Calculated properties

Crystal; Space group; Method; Result
Al₂La₃O₉Sc; #164; r²SCAN; "electron effective mass for density of states calculations 1.0 m₀; N_C (300 K) 2.5e+19 per cm³; energy separation between the two lowest conduction bands 0.00 eV; valence-band hole effective mass 1.7 m₀; m_dh* 6.3 m₀; hole effective density of states (Nv) at 300 K 4e+20 per cm³"
Se₄Y₂Zn spinel; -; r²SCAN+rVV10; "electron effective mass for density of states calculations 0.21 m₀; N_C (300 K) 2.4e+18 per cm³; energy separation between the two lowest conduction bands 1.39 eV; valence-band hole effective mass 0.79 m₀; m_dh* 1.8 m₀; hole effective density of states (Nv) at 300 K 6e+19 per cm³"
Bi₂S₆Tl₃Y; #12; r²SCAN+rVV10; "electron effective mass for density of states calculations 0.38 m₀; N_C (300 K) 6e+18 per cm³; energy separation between the two lowest conduction bands 0.95 eV; valence-band hole effective mass 0.88 m₀; m_dh* 0.93 m₀; hole effective density of states (Nv) at 300 K 2.3e+19 per cm³"
Sr2Zn2Sb2O; P63/mmc; r²SCAN; "electron effective mass for density of states calculations 0.93 m₀; N_C (300 K) 2.3e+19 per cm³; energy separation between the two lowest conduction bands 0.08 eV; valence-band hole effective mass 0.32 m₀; m_dh* 0.62 m₀; hole effective density of states (Nv) at 300 K 1.2e+19 per cm³"
Rb₂Se₂Te; #36; r²SCAN+rVV10; "electron effective mass for density of states calculations 1.5 m₀; N_C (300 K) 4.8e+19 per cm³; energy separation between the two lowest conduction bands 0.31 eV; valence-band hole effective mass 1.3 m₀; m_dh* 2.0 m₀; hole effective density of states (Nv) at 300 K 6.9e+19 per cm³"
Ag₂Ba₂F₂SSe; #99; r²SCAN; "electron effective mass for density of states calculations 0.39 m₀; N_C (300 K) 6e+18 per cm³; energy separation between the two lowest conduction bands 1.22 eV; valence-band hole effective mass 1.0 m₀; m_dh* 3.2 m₀; hole effective density of states (Nv) at 300 K 1.4e+20 per cm³"
LaNa₃Np₂Se₆; #12; r²SCAN+rVV10; "electron effective mass for density of states calculations 0.72 m₀; N_C (300 K) 1.5e+19 per cm³; energy of the next same-spin conduction band above the lowest conduction band 0.35 eV; E_CBM(opposite spin) − E_CBM 0.38 eV; valence-band hole effective mass 1.2 m₀; m_dh* 1.6 m₀"
F₆LaRb₃; #12; r²SCAN; "electron effective mass for density of states calculations 0.56 m₀; N_C (300 K) 1.1e+19 per cm³; energy separation between the two lowest conduction bands 0.96 eV; valence-band hole effective mass 7.6 m₀; m_dh* 14 m₀; hole effective density of states (Nv) at 300 K 1.4e+21 per cm³"
tetragonal dipotassium hexachlororhenate; #128; r²SCAN+rVV10; "electron effective mass for density of states calculations 2.9 m₀; N_C (300 K) 1.3e+20 per cm³; energy of the next same-spin conduction band above the lowest conduction band 0.12 eV; valence-band hole effective mass 2.1 m₀; m_dh* 3.0 m₀; hole effective density of states (Nv) at 300 K 1.3e+20 per cm³"
CaO₂₄Sr₇Ti₈; #221; r²SCAN; "electron effective mass for density of states calculations 2.3 m₀; N_C (300 K) 8.8e+19 per cm³; energy separation between the two lowest conduction bands 0.00 eV; valence-band hole effective mass 1.9 m₀; m_dh* 5.2 m₀; hole effective density of states (Nv) at 300 K 3e+20 per cm³"
moctezumite (O₈PbTe₂U); -; r²SCAN+rVV10; "electron effective mass for density of states calculations 20 m₀; N_C (300 K) 2.2e+21 per cm³; energy separation between the two lowest conduction bands 0.00 eV; valence-band hole effective mass 6.3 m₀; m_dh* 6.6 m₀; hole effective density of states (Nv) at 300 K 4.2e+20 per cm³"
TlSrSbI6; P312; r²SCAN+rVV10; "electron effective mass for density of states calculations 2.2 m₀; N_C (300 K) 8.3e+19 per cm³; energy separation between the two lowest conduction bands 0.00 eV; valence-band hole effective mass 1.1 m₀; m_dh* 1.2 m₀; hole effective density of states (Nv) at 300 K 3.3e+19 per cm³"
LiAlI₄ (lithium aluminum iodide); #82; r²SCAN+rVV10; "electron effective mass for density of states calculations 0.87 m₀; N_C (300 K) 2e+19 per cm³; energy separation between the two lowest conduction bands 0.64 eV; valence-band hole effective mass 2.8 m₀; m_dh* 4.4 m₀; hole effective density of states (Nv) at 300 K 2.3e+20 per cm³"
C₁₅H₉Br₂NO₃; #2; r²SCAN+rVV10; "electron effective mass for density of states calculations 6.6 m₀; N_C (300 K) 4.3e+20 per cm³; energy separation between the two lowest conduction bands 0.10 eV; valence-band hole effective mass 8.1 m₀; m_dh* 8.6 m₀; hole effective density of states (Nv) at 300 K 6.4e+20 per cm³"
wurtzite beryllium telluride; -; r²SCAN; "electron effective mass for density of states calculations 1.4 m₀; N_C (300 K) 4.2e+19 per cm³; energy separation between the two lowest conduction bands 0.70 eV; valence-band hole effective mass 0.60 m₀; m_dh* 0.96 m₀; hole effective density of states (Nv) at 300 K 2.4e+19 per cm³"
K2TlZn2F7; I4/mmm; r²SCAN; "electron effective mass for density of states calculations 0.63 m₀; N_C (300 K) 1.3e+19 per cm³; energy separation between the two lowest conduction bands 0.70 eV; valence-band hole effective mass 1.7 m₀; m_dh* 4.5 m₀; hole effective density of states (Nv) at 300 K 2.4e+20 per cm³"
Ag₂Cl₆Os; #148; r²SCAN+rVV10; "electron effective mass for density of states calculations 2.3 m₀; N_C (300 K) 9e+19 per cm³; energy of the next same-spin conduction band above the lowest conduction band 0.05 eV; valence-band hole effective mass 2.7 m₀; m_dh* 4.7 m₀; hole effective density of states (Nv) at 300 K 2.5e+20 per cm³"
RbTl2ClF2; P21/m; r²SCAN+rVV10; "electron effective mass for density of states calculations 1.4 m₀; N_C (300 K) 4.2e+19 per cm³; energy separation between the two lowest conduction bands 0.34 eV; valence-band hole effective mass 1.5 m₀; m_dh* 1.9 m₀; hole effective density of states (Nv) at 300 K 6.7e+19 per cm³"
Br₂EuH₂O₂Sr; #8; r²SCAN; "electron effective mass for density of states calculations 0.23 m₀; N_C (300 K) 2.8e+18 per cm³; energy of the next same-spin conduction band above the lowest conduction band 1.22 eV; E_CBM(opposite spin) − E_CBM 0.23 eV; m_dh* 32 m₀; hole effective density of states (Nv) at 300 K 4.6e+21 per cm³"
CaCrF₅; #15; r²SCAN+U; "electron effective mass for density of states calculations 6.9 m₀; N_C (300 K) 4.6e+20 per cm³; energy of the next same-spin conduction band above the lowest conduction band 0.76 eV; valence-band hole effective mass 22 m₀; m_dh* 18 m₀; hole effective density of states (Nv) at 300 K 1.9e+21 per cm³"
Br₆Cs₂KTi; #71; r²SCAN+U+rVV10; "electron effective mass for density of states calculations 2.2 m₀; N_C (300 K) 8.3e+19 per cm³; energy of the next same-spin conduction band above the lowest conduction band 0.05 eV; E_CBM(opposite spin) − E_CBM 0.66 eV; valence-band hole effective mass 5.1 m₀; m_dh* 2.7 m₀"
hydrazine borane (BH₇N₂); -; r²SCAN+rVV10; "electron effective mass for density of states calculations 0.77 m₀; N_C (300 K) 1.7e+19 per cm³; energy separation between the two lowest conduction bands 0.32 eV; valence-band hole effective mass 6.4 m₀; m_dh* 7.5 m₀; hole effective density of states (Nv) at 300 K 5.2e+20 per cm³"
Mn2FeReO6; P21/c; r²SCAN+U; "electron effective mass for density of states calculations 4.2 m₀; N_C (300 K) 2.2e+20 per cm³; energy of the next same-spin conduction band above the lowest conduction band 0.12 eV; valence-band hole effective mass 2.4 m₀; m_dh* 2.5 m₀; hole effective density of states (Nv) at 300 K 9.7e+19 per cm³"
Cl₇IrK₃; #8; r²SCAN+rVV10; "electron effective mass for density of states calculations 10 m₀; N_C (300 K) 7.9e+20 per cm³; energy of the next same-spin conduction band above the lowest conduction band 2.13 eV; valence-band hole effective mass 4.7 m₀; m_dh* 4.4 m₀; hole effective density of states (Nv) at 300 K 2.3e+20 per cm³"